Simulation summary

BaP₈ in P1̄, triclinic was studied in r²SCAN, where its average second-order on-site IFC of Ba atoms equals 58 N/m and its average second-order on-site IFC of P atoms equals 185 N/m.
Within PBEsol + spin-orbit coupling, AgAuZn2 in Fm-3m is found to have a ΔSC of 0.044 meV, a London penetration length of 27 nm, a superconducting coherence length of 4500 nm, a Sommerfeld constant γ including the electron-phonon factor (1 + λ) of 3.3 mJ/(K² mol of formula units), a sum of the spin-up and spin-down DOS at the Fermi energy of 0.24 per eV per atom and an unscreened plasma energy ħω_pl of 9.0 eV.
Within r²SCAN, MgIn₂GeN₄ in I4̄2m, tetragonal (remark: signs depend on the cell's orientation) is found to have an electronic EO coefficient r63^el of 0.08 pm/V and an electronic EO coefficient r41^el of 0.08 pm/V.
Zn2GaPN4 in I-4 was studied in r²SCAN, where its average second-order on-site IFC of Zn atoms equals 167 N/m, its average second-order on-site IFC of Ga atoms equals 314 N/m, its average second-order on-site IFC of P atoms equals 689 N/m and its average second-order on-site IFC of N atoms equals 358 N/m.
Holes in SrZrV₂O₈ in C2/m, monoclinic was studied in r2SCAN + spin-orbit coupling, where its absolute Seebeck coefficient S(T = 600 K) at doping level N = 1e+18 cm⁻³ equals 732 uV/K, its absolute Seebeck coefficient S(T = 600 K) at doping level N = 1e+19 cm⁻³ equals 534 uV/K, its absolute Seebeck coefficient S(T = 600 K) at doping level N = 1e+20 cm⁻³ equals 338 uV/K and its absolute Seebeck coefficient S(T = 600 K) at doping level N = 1e+21 cm⁻³ equals 159 uV/K.
Within r²SCAN, LuYO₂(O₂) in Cm, monoclinic (at T = 300 K) is found to have a lattice thermal conductivity κL of an individual 100 nm crystallite along the a axis of 11 W m⁻¹ K⁻¹, an intragrain lattice thermal conductivity along b for a grain size of 100 nm of 10 W m⁻¹ K⁻¹ and a grain-interior phonon thermal conductivity parallel to c at 100 nm grain size of 6.5 W m⁻¹ K⁻¹.
Cu₂InAlSeS₃ in P1, triclinic was studied in r2SCAN + spin-orbit coupling (remark: The undoped crystal's own electrons and holes change the coefficient by 10 μV/K or more up to 10¹⁸ per cm³ at 900 K, and the second set's often at heavier doping and lower temperature too. Those values hang on the gap, and on giving electrons and holes the same relaxation time. r2SCAN usually makes a gap too narrow. HSE06 gives these bands a gap of 1.87 eV), where its Seebeck coefficient S of the undoped material in its most conductive direction at 600 K equals -546 uV/K, its Seebeck coefficient S of the undoped material in its most conductive direction at 900 K equals -413 uV/K, its Seebeck coefficient α without doping (second most conductive axis, T = 600 K) equals -685 uV/K, its Seebeck coefficient α without doping (second most conductive axis, T = 900 K) equals -452 uV/K, its S (undoped, third-best conducting axis, 600 K) equals -703 uV/K and its S (undoped, third-best conducting axis, 900 K) equals -443 uV/K.
Sr₃Ge₂As₄ in P2₁/c, monoclinic was studied in r2SCAN+rVV10 and r2SCAN, where its strongest IR peak position equals 253 cm-1, its infrared intensity IIR of the strongest IR-active phonon equals 268 km/mol, its infrared intensity sum equals 2217 km/mol and its highest polar longitudinal optical phonon frequency equals 280 cm-1.
Tl₂B₂Se₇ in C2/c, monoclinic was studied in r2SCAN and r2SCAN+rVV10, where its low-frequency dielectric constant equals 12.8.
Cu2Ga2Te3S in C2 was studied in HSE06 + spin-orbit coupling, where its undoped conductivity σ divided by scattering time τ at 900 K equals 0.0011 ×10¹⁸ per Ω m s.
Within r²SCAN, K3NpO4(OH)2·2H2O in P21/c is found to have an average second-order on-site IFC of K atoms of 42 N/m, an average second-order on-site IFC of Np atoms of 895 N/m, an average second-order on-site IFC of O atoms of 299 N/m and an average second-order on-site IFC of H atoms of 245 N/m.
Within HSE06 + spin-orbit coupling, holes in 1T-SnSe2 in P-3m1 is found to have an absolute Seebeck coefficient S(T = 600 K) at doping level N = 1e+18 cm⁻³ of 715 uV/K, an absolute Seebeck coefficient S(T = 600 K) at doping level N = 1e+19 cm⁻³ of 517 uV/K, an absolute Seebeck coefficient S(T = 600 K) at doping level N = 1e+20 cm⁻³ of 321 uV/K and an absolute Seebeck coefficient S(T = 600 K) at doping level N = 1e+21 cm⁻³ of 140 uV/K.
BaSi(PO4)2 in C2/m was studied in r²SCAN, where its high-frequency dielectric constant equals 2.72, its ε0 − ε∞ equals 5.26, its n equals 1.65, its Δn equals 0.028, its reflectance R (hν < Eg) equals 0.060 and its clamped-ion polarisability equals 13.1 Å³ per formula unit.
Within r2SCAN+U and HSE06, NaDyNiWO₆ in P2₁, monoclinic (remark: signs depend on the cell's orientation) is found to have a piezoelectric strain constant d34 of 6.8 pC/N and a piezoelectric strain constant d36 of 0.1 pC/N.
BaGaSnH in P3m1 was studied in r2SCAN + spin-orbit coupling (remark: The undoped crystal's own electrons and holes change the coefficient by 10 μV/K or more up to 10¹⁸ per cm³ at 600 K and up to 10¹⁹ at 900 K, and the second set's often at heavier doping and lower temperature too. Those values hang on the gap, and on giving electrons and holes the same relaxation time. r2SCAN usually makes a gap too narrow. HSE06 gives these bands a gap of 0.69 eV), where its intrinsic Seebeck coefficient at 300 K equals -304 uV/K, its intrinsic Seebeck coefficient at 600 K equals -188 uV/K and its intrinsic Seebeck coefficient at 900 K equals -146 uV/K.
Within r²SCAN, Rb2TiSi3O9 in P63/m (at 300 K) is found to have a wavenumber below which modes carry 50% of the heat in a polycrystal with 100 nm grains of 107 cm-1 and a wavenumber below which modes carry 90% of the heat in a polycrystal with 100 nm grains of 417 cm-1.